{"compound": "Ca₄BiSbO", "space_group": "I4mm", "method": "HSE06 + spin-orbit coupling", "carrier concentration n = p in the undoped material at 600 K [per cm³]": 4.1e+14, "carrier concentration n = p in the undoped material at 900 K [per cm³]": 3e+16}
{"compound": "HfTe5", "space_group": "Cmcm", "method": "r2SCAN + spin-orbit coupling", "remark": "The undoped crystal's own electrons and holes change the coefficient by 10 μV/K or more up to 10¹⁹ per cm³ at 300 K, up to 10²⁰ at 600 K and up to 10²⁰ at 900 K, and the second set's often at heavier doping and lower temperature too. Those values, of which some even have their sign reversed, hang on the gap, and on giving electrons and holes the same relaxation time. r2SCAN can close a real gap. HSE06 gives these bands a gap of 0.06 eV", "carrier concentration n = p in the undoped material at 300 K [per cm³]": 5.6e+18, "carrier concentration n = p in the undoped material at 600 K [per cm³]": 3.1e+19, "carrier concentration n = p in the undoped material at 900 K [per cm³]": 7.4e+19}